Simulation summary

We ran transition-state theory on rev-vdW-DF2//r2SCAN+rVV10 on the reaction O-H* + AlMe3 → O-AlMe2* + CH4 (AlMe3 = trimethylaluminium) on amorphous SiO2 with 4.1×10¹⁴ OH/cm² (supercell area 1.45 nm², p_gas = 10 Pa) (remark: not checked against measurements; one patch of a glass that a learned potential made; the slab has a lower form) and found that its Arrhenius activation energy of the gaseous product's desorption step, 250 °C is 0.09 eV and its log10 k_des (k_des in s⁻¹) for the gaseous product at 250 °C is 12.0.

When the reaction O-H* + Ru(EtCp)2 → O-Ru(EtCp)* + EtCpH (Ru(EtCp)2 = bis(ethylcyclopentadienyl)ruthenium) at a full inhibitor layer of (dimethylamino)trimethylsilane (bound by SiMe3(NMe2) + H* → SiC3H9* + C2H7N; 2.0 per nm²), less one molecule per cell, on (0001) surface of β-Si3N4 with 6.0 OH and 6.0 NH groups per square nanometre (supercell area 1.50 nm², p_gas = 10 Pa) is calculated with transition-state theory on rev-vdW-DF2//r2SCAN+rVV10 (remark: not checked against measurements; the slab has a lower form; with estimated vibrations), the Arrhenius activation energy of the gaseous product's desorption step, 250 °C is 1.43 eV and the log10 k_des (k_des in s⁻¹) for the gaseous product at 250 °C is 5.9.